## LiTi2O4 (R-3m), element: Li
derived from the filling of voids (a learned potential's choice of filling) results
specific capacity Q at full Li insertion: 154 mAh/g

## monoclinic Cr₂FeO₇ (C2, no. 5), element: Li
derived from the filling of voids (a learned potential's choice of filling) results
specific capacity Q at full Li insertion: 96 mAh/g

## monoclinic V₂Co₂MgO₈ (C2/m, no. 12)
derived from the filling of voids (a learned potential's choice of filling) results
specific capacity Q at full Li insertion: 71 mAh/g

## rhombohedral ZnPrLi₄Sb₃ (R3m, no. 160), element: Li
derived from the filling of voids (a learned potential's choice of filling) results
specific capacity Q at full Li insertion: 44 mAh/g

## tetragonal InCuF₆ (P4₂nm, no. 102), element: Li
derived from the filling of voids (r²SCAN) results
specific capacity Q at full Li insertion: 90 mAh/g

## monoclinic Mn₃Cu₂O₈ (C2/m, no. 12)
r²SCAN+U results
specific capacity Q at full Li insertion: 63 mAh/g
average Li intercalation voltage: 2.94 V

## monoclinic BaMoP₂O₈ (C2/m, no. 12)
derived from the filling of voids (a learned potential's choice of filling) results
specific capacity Q at full Li insertion: 62 mAh/g

## DyVO4 (I41/amd)
DFT (r2SCAN) results
specific capacity Q at full Li insertion: 94 mAh/g
average Li intercalation voltage: 1.31 V
strain ε_max after filling with Li: 2.3 %